Computed values

When a surface Zn atom (bonded to 3 O, and to N of the adsorbate; 1.6 Å below the adsorbate-free surface's top heavy atom; one of 2 alike) beside intact adsorbed N2H4 on clean surface of InGaZnO4 in the amorphous phase (0.86 nm⁻² coverage) is calculated with PBEsol ΔSCF on r2SCAN+rVV10 geometries (remark: its lab check passed, but had no case like this; one small patch, and a learned potential made the glass), the ΔBE(Zn 2p3/2) vs. the substrate peak is 0.44 eV.

When a surface Zn atom (bonded to 4 O; 1.3 Å below the adsorbate-free surface's top heavy atom; one of 2 alike) beside reacted EtOH (split into C2H5O (on Zn) and H (on O)) on hydroxylated wz-ZnO(0001) (5.6 μ-OH nm⁻²) (0.92 nm⁻² coverage) is calculated with HSE06 ΔSCF on r2SCAN+rVV10 geometries (remark: the slab has an unscreened polarization field; the slab's own field lowers the top's lines by roughly 0.2 eV against the substrate's; other products may be lower), the ΔBE(Zn 2p3/2) vs. the substrate peak is 0.71 eV.

When a Zn atom (bonded to 3 Ir of the surface) of the adsorbed product of the step ZnEt* → Zn* + Et* (earlier: ZnEt2 dissociates at its bond to Et) on pristine Ir(111) (0.98 nm⁻² coverage) is calculated with RPBE ΔSCF on r2SCAN+rVV10 geometries (remark: not checked against measurements; the product may have lower forms), the core-level Zn 2p3/2 binding-energy shift (relative to Zn bonded to 2 C in gaseous ZnEt2, after adding the adsorbate-free surface's work function) is -1.82 eV.